First-principles data

r2SCAN+rVV10 predicts that Y3Sb2P (Immm) has an electronic DOS in a window of about ±0.4 eV centered on the Fermi energy of 0.138 states/eV per atom.
DFT (LDA) gives a neutral Ta-on-Hf antisite in HfTaNbC3 (P3m1) (24-atom cell) an electronic DOS in a window of about ±0.4 eV centered on the Fermi energy of 0.315 states/eV per atom.
DFT (PBEsol) predicts that Pd substituting for Co (next to 4 Si and 4 V) in Co3V2Si4 (P-3m1) (16.7% Pd) has an electronic DOS in a window of about ±0.4 eV centered on the Fermi energy of 0.603 states/eV per atom.
optB88-vdW gives neutral W on the Nb site (WNb) in NbWSe2Te2 (P3m1) (24-atom cell) (remark: doubtful) an electronic DOS in a window of about ±0.4 eV centered on the Fermi energy of 0.348 states/eV per atom.